Calculations on an isolated [100] wire in vacuum, 1.06 nm in diameter, of WSi2 in No. 139 (21-atom W7Si14 repeat unit) with PBEsol + non-self-consistent spin-orbit coupling on rescaled r²SCAN geometries (remark: functionals differ widely on its moments; its moments gain little, and may vanish with more k-points) yield a density of states at the Fermi level of 0.585 states/(eV atom).
With transition-state theory on RPBE with r²SCAN+rVV10's prefactor, we obtain for Co/Ag(111) (single adatom) (remark: the same calculation in r2SCAN+rVV10 missed its lab check on barriers; only a scale, as the barrier is under 3 kT) a single-path hopping rate in the most favorable direction at 25 °C of 3.3e+11 s⁻¹, a single-path hopping rate in the most favorable direction at 100 °C of 4.8e+11 s⁻¹, a single-path hopping rate in the most favorable direction at 250 °C of 7.3e+11 s⁻¹ and a single-path hopping rate in the most favorable direction at 400 °C of 9.2e+11 s⁻¹.
With RPBE//rev-vdW-DF2, we obtain for NH3 adsorbed on the Mo(111) surface (remark: the same calculation in rev-vdW-DF2 missed its lab check) an E_ads (negative if bound) of -0.68 eV.
With DFT (r2SCAN), we obtain for the 10 O atoms (those within 4 Å of the defect) at an O vacancy (charge +2; the missing O was bonded to 4 In; nearest metals In at 2.1 Å, In at 2.4 Å, In at 2.6 Å, In at 2.6 Å and Zn at 3.4 Å) in amorphous In-Ga-Zn oxide (In:Ga:Zn = 10:1:1) (remark: not checked against measurements; a learned potential made the glass; without the cell's charged background, about 0.2 eV higher per unit of positive charge) a mean O 1s ΔBE (initial state, same atoms, defective minus defect-free) of 0.27 eV.
Calculations on the H-transfer step from adsorbed CH3CO to the Ru(10-15) surface, CH3CO* → CH2CO* + H* with rev-vdW-DF2 yield a dTS(C-H), breaking bond of 1.52 Å, a transition-state imaginary-mode wavenumber with immobile slab atoms, sign dropped of 897 cm-1, a net charge on the adsorbate at the saddle point (Bader partitioning) of -0.77 e and a zero-point energy correction to the forward activation energy of -0.14 eV.
Calculations on an O atom (neighbours Ga at 1.89 Å (which has 4 O), Zn at 1.98 Å (4 O), Zn at 2.07 Å (4 O), In at 2.24 Å (5 O); 3.23 Å from the defect) at an O vacancy (charge +2; the missing O was bonded to 1 In, 1 Ga and 1 Zn; nearest metals Zn at 2.0 Å, Ga at 2.3 Å, In at 2.5 Å, Ga at 3.1 Å and Ga at 3.3 Å) in amorphous InGaZnO4 with r²SCAN with half a core hole (remark: such values missed their lab check; a learned potential made the glass) yield an O K-edge onset energy relative to that of the same atom in the defect-free cell of 0.25 eV and a centre-of-gravity shift of the O K-edge absorption spectrum with respect to the same atom in the defect-free cell of -0.04 eV.
With optB88-vdW//r²SCAN+rVV10, we obtain for the reaction Si2Cl6 → SiCl3* + SiCl3* on bare TiN(100) slab (lateral cell area: 1.16 nm²) (remark: not checked against measurements) a reaction energy before product desorption, relative to the separated reactants, with the surface annealed of -3.15 eV.
With hybrid DFT (HSE06), we obtain for an O atom (bonded to 3 Hf at 2.02 to 2.40 Å; 3.8 Å from the defect's centre; 4.3 Å into the amorphous HfO2 from the interface) at a regular Hf atom (as a self-trapping site) (charge -1; spin moment 1 μB; 2.0 Å into the amorphous HfO2 from the interface) in a stack of amorphous SiO2 capped with amorphous HfO2 (remark: one small model of the interface; includes a wider rearrangement of the stack) an O IAO charge (ground state) of -0.80 e.
With PBEsol on r²SCAN+rVV10 geometries, we obtain for (Sb + N)-doped rutile TiO2 (8-f.u. cell, 2 Ti replaced with Sb, 2 O replaced with N) (stress-free Imm2 phase, lowest-energy configuration sampled, parent rutile axes ordered a ≤ b) (remark: not checked against measurements) an a-axis Born effective charge averaged over the O atoms of -2.92 e, a mean Born charge of oxygen in the b direction of -2.92 e, a mean Z*cc(O) of -3.42 e, an a-axis Born effective charge averaged over the N atoms of -2.67 e, a mean Born charge of nitrogen in the b direction of -2.67 e and a mean Z*cc(N) of -3.29 e.
With scalar-relativistic r²SCAN, we obtain for a free pair of neutral krypton and barium atoms (for the lowest state found, signed by the polarity of the barium end) a μ(R = 1.4 Å) of -0.47 D, a μ(R = 1.5 Å) of -1.33 D, a μ(R = 1.6 Å) of -0.83 D, a μ(R = 1.8 Å) of -0.12 D, a μ(R = 2 Å) of -0.02 D and a μ(R = 2.2 Å) of -0.46 D.
With RPBE, we obtain for Cu substituting for Al at the (211) twin boundary in θ-CuAl2 (one antisite atom per 0.74 nm²) (remark: not checked against measurements) a Rice-Wang change in work of separation per antisite atom, with the antisite atom at its most stable site on either fracture surface (negative = embrittling) of -0.09 eV.
With PBE0-D3(BJ), we obtain for gaseous [InCl2(OAc)]2 a dipole moment of 1.88 D, an energy of the highest-lying occupied molecular orbital of -9.01 eV, a calculated ε_LUMO − ε_HOMO of 6.87 eV, an E_ZPE of 285.0 kJ mol⁻¹, a standard entropy S° at 298 K of 643 J/(mol K) and a harmonic wavenumber of the strongest infrared band of 1602 cm-1.
With transition-state theory on r²SCAN+rVV10, we obtain for the reaction MoCl5 → MoCl5* (between the inhibitors) at a full inhibitor layer of ethanol (bound by EtOH → C2H5O* + ½ H2; 6.7 per nm²), less one molecule per cell, on W(110) (clean surface) (1.48 nm² surface unit cell, gas-phase pressure of 10 Pa) (remark: not checked against measurements; each molecule is taken to wait as the bound ion; from a constrained structure, not a true saddle; the inhibitors move aside, over an unknown barrier; the reference layer relaxed to a lower form; the top may be a constrained point on the way into the layer; with estimated vibrations) a decadic logarithm of the reverse reaction rate constant, k in s⁻¹, at 400 °C of -8.2 and a log10 of the reaction probability at 400 °C of 0.0.
Calculations on a 4-layer stack of BN in Ab Bc Ca Ac stacking (sites lettered from the bottom, anions in capitals) with HSE06 on r²SCAN+rVV10 geometries (remark: not checked against measurements) yield a mean electrostatic potential at the atomic positions in layer 2 referenced to that in layer 1 (bottom layer counted first) of 134.0 mV, a mean electrostatic potential at the atomic positions in layer 3 referenced to that in layer 2 (bottom layer counted first) of 115.9 mV and a mean electrostatic potential at the atomic positions in layer 4 referenced to that in layer 3 (bottom layer counted first) of -19.8 mV.
Calculations on oxygen vacancy in TaN(001)/a-SiO2/TaN(001) stack (+4.0 O/nm²) (in amorphous SiO2, 5.9 Å from the outermost electrode layer at interface 1, site with 2 Si nearest neighbours, areal density 8.0×10¹³ cm⁻²) with DFT (r2SCAN) (remark: one site in one model) yield a defect charge state with EF aligned to the electrode Fermi level of 0.00 e, an electrons donated by the defect to the electrode (Bader) of 0.00 and a shortest distance across the vacancy, Si-Si of 2.18 Å.
Calculations on pseudomorphic cobalt on silver (100) with r²SCAN+rVV10 yield an epitaxial strain relative to bcc (100) at the same volume per atom (positive = tensile) of 4.4 %.
With DFT (r2SCAN), we obtain for an excess oxygen atom in a-Mo2C (in one cell, at the most stable site, with nearby atoms Mo 2.05, Mo 2.05, Mo 2.06, Mo 2.06, Mo 2.25 Å away, without zero-point energy) (remark: not checked against measurements; a learned potential made the glass) a dissolution energy per atom from gaseous triplet O2 at the most stable site of -2.42 eV.
Calculations on the reaction 1/2 H2(g) → H(surface) on InP(110) slab, initially bare, with H surface coverage of 5.4 atoms per square nanometre (lateral cell area of 1.47 nm²) with RPA@PBEsol//r²SCAN+rVV10 (remark: r2SCAN+rVV10 missed its lab check on metals) yield an average reaction energy from zero to this coverage of -0.13 eV.
Calculations on the reaction Si-O + HF → Si-F + H-O of one molecule with one Si-O bond in a-SiOCN (11 at.% H, Si40O40N18C10H14 supercell) (at a representative 1.63 Å Si–O bond, attacked Si coordinated by 2 O, 1 N and 1 C, leaving O by 2 Si, Si–O–Si angle 126°) with PBE0-D3(BJ) on r²SCAN+rVV10 geometries (remark: the glass is a bond-switching model) yield a calculated gamma-point energy gap of the simulation cell before exposure to the molecule of 6.46 eV and a calculated Γ-point electronic gap of the cell in the initial state (molecule in place, not yet reacted) of 6.53 eV.
With ωB97M-V//r²SCAN+rVV10 with a CCSD(T) cluster correction, we obtain for the reaction SiH3* → SiH* + H2(g) (elimination from an adsorbed fragment; the group's H leaves with one of its own H atoms) at the two atoms of one dimer (Ge-SiH3 and Ge-H) on otherwise H-covered Si(001)-2×1 (2.36 nm² cell) (remark: not checked against measurements; other bonds change too) a reverse activation barrier measured from the adsorbed final state of 0.34 eV.
Calculations on the reaction SiH3* → SiH2* + H* (decomposition of an adsorbed fragment; the group's H moves to a surface Si atom that is three or more bonds from its site, and its Si atom bonds to a surface Si atom that is two bonds from its site) at the two atoms of one dimer (Si-SiH3 and Si-H) on otherwise clean Si(001)-2×1, with one C atom just under the site (2.36 nm² cell) with r²SCAN+rVV10 (remark: a state with two lone dangling bonds may have a lower, spin-polarized form) yield a ΔE_ZPE of the reaction of 0.03 eV.
Calculations on a full inhibitor layer of trimethoxy(propyl)silane (bound by Si(nPr)(OMe)3 + H* → SiC5H13O2* + CH4O) on a-WO3 surface (4.1 OH nm⁻²) representing the native oxide of tungsten (1.46 nm² surface unit cell, packing density 2.0 molecules/nm²) with r²SCAN+rVV10 (remark: this method missed its lab check on layers' densities and losses; one patch of a glass that a learned potential made) yield a total reaction energy of the layer divided by its number of molecules of -0.76 eV and a ΔEr of re-attaching the weakest-held molecule of -0.73 eV.
Calculations on F interstitial in amorphous In-Ga-Zn-O (In:Ga:Zn = 1:1:2) (site occupied as fluoride at defect charge -1, F lying 2.19 Å from one Zn and 2.24 and 2.24 Å from two In cations, electron chemical potential at the CBM, ½F2 reference state) with hybrid DFT (HSE06) (remark: a learned potential made the glass; not checked against measurements; one site in one model) yield a charged-state formation energy (q = -1) of -3.14 eV.
With PBEsol on rescaled r²SCAN geometries, we obtain for an isolated [100] wire in vacuum, 1.19 nm in diameter, of NiSi in No. 62 (48-atom Ni24Si24 repeat unit) a density of states at the Fermi level of 0.453 states/(eV atom).